[DFT-r2SCAN] Ba₂SSe (P4/mmm, No. 123), on the lattice of Sr2SSe: mean nearest-neighbour (NN) spacing = 3.081 angstrom, mean distance d_avg of the 6 nearest atoms from the Ba site = 3.081 angstrom
[DFT-PBEsol] Cu₃Mg₂Si (R3̄m, No. 166) (remark: without LO-TO splitting): highest Γ-point phonon frequency = 385 1/cm
[GFN1-xTB (tight binding)] Al₄As₄GaN (Imm2, No. 44), at 6 GPa (remark: without LO-TO splitting): highest Γ-point phonon frequency = 582 1/cm
[DD-r2SCANH] Ag₂MgS₄Si (I4̄2m, No. 121): computed E_g = 3.1 eV
[DFT-PBEsol] AsCsK₂ (Fm3̄m, No. 225) (remark: without LO-TO splitting): highest Γ-point phonon frequency = 117 1/cm
[DFT-r2SCAN] MgRu₂Sc₃ (P4/mmm, No. 123): ρ_0 × λ (∥ c) = 11.69 10⁻¹⁶ Ω m²
[PET-OMat-S (machine-learned potential)] Ag₂Ga₄HgY₂Zn (C222, No. 21): cell volume per atom = 20 A^3/atom
[DFT (LDA)] Lu₃S₂Te (P3̄m1, No. 164) (remark: doubtful: it includes the strain energy of another functional's geometry): ΔH_f = -1.7 eV/atom
[rev-vdW-DF2] CaPdTe (P6̄m2, No. 187), on the lattice of SrPdTe: computed E_g = 0.0 eV
[MS-PBEl] Na₂Rb₂SeTe (P4mm, No. 99): ΔH_f = -1.1 eV/atom
[PET-OMat-S (machine-learned potential)] CdS₂Zn (I4̄2d, No. 122): cell volume per atom = 23 A^3/atom
[DFT-PBEsol] Zn4SnS3Se2 (Imm2): ΔH_f = -0.5 eV/atom
[DFT-PBEsol] Al₅LaY₄ (P4/mmm, No. 123): minimum optical phonon frequency ω_min at the Γ point (imaginary modes negative) = 64.57 1/cm, ρ_ph(300 K) in the ab plane = 32.10 μΩ·cm, ρ_ph(300 K) along c = 57.43 μΩ·cm, e-ph coupling constant = 0.266, electron mean free path at 300 K = 8.202 nm
[PET-OMat-S (machine-learned potential)] InGaAl2N4 (I-42m), -1.2% biaxial strain in the (001) plane: minimum optical phonon frequency ω_min at the Γ point (imaginary modes negative) = 173.5 1/cm
[PET-OMat-S (machine-learned potential)] AgAu₂Cu₂ (C2/c, No. 15): Hill shear modulus = 14.83 GPa, Young's modulus (Voigt–Reuss–Hill average) = 42.80 GPa, maximum zone-centre vibrational frequency of the computational cell = 195.6 1/cm, mixing enthalpy with respect to Immm Au₄Ag and Immm Cu₄Ag = -26.08 meV atom⁻¹, ν (Hill average) = 0.443, polycrystalline P-wave velocity = 3.293 km/s
[DFT-r2SCAN] Ruddlesden–Popper Cl₂Cs₂I₂Pb (remark: without LO-TO splitting): highest Γ-point phonon frequency = 125 1/cm